Simulation summary

At the HSE06 ΔSCF on r2SCAN+rVV10 geometries level, a Cl atom (bonded to Ga; accepting 2 H bonds from O) of intact adsorbed GaCl on hydroxylated (0001) surface of α-Al2O3 with a bridging OH density of 15.3 nm⁻² (adsorbed at a surface density of 0.73 × 10¹⁴ per cm²) (remark: not checked against measurements; partly dissociated, with a bond stretched by over 18%) shows a Cl 2p3/2 binding energy shift relative to Cl bonded to Ga in gas-phase GaCl of -3.30 eV.
At the DFT-r2SCAN level, interstitial Mn diffusion in monoclinic Ga2O3 (path: the lowest for long-range travel along one line, charge +3) (remark: not checked against measurements) shows an E_mig of 0.57 eV.
According to RPBE//rev-vdW-DF2, Mo(321) with adsorbed AlBr (remark: the same calculation in rev-vdW-DF2 missed its lab check on binding energies; some starts fell apart, so it may be short-lived) has a Gibbs free energy change on adsorption (harmonic) at 200 °C and 10 Pa of -1.93 eV, a Gibbs free energy change on adsorption (harmonic) at 300 °C and 10 Pa of -1.69 eV and a Gibbs free energy change on adsorption (harmonic) at 400 °C and 10 Pa of -1.45 eV.
According to HSE06 ΔSCF on r2SCAN+rVV10 geometries, an S atom (bonded to H and C, and to Hf of the surface; donating an H bond to O) of intact adsorbed MeSH on HfO2(-111) (monoclinic, hydroxylated, 2.3 terminal OH nm⁻² + 2.3 bridging OH nm⁻²) (adsorbed at a surface density of 0.76 × 10¹⁴ per cm²) (remark: not checked against measurements) has a core-level S 2p3/2 binding-energy shift (relative to S bonded to H and C in gaseous MeSH) of -0.99 eV.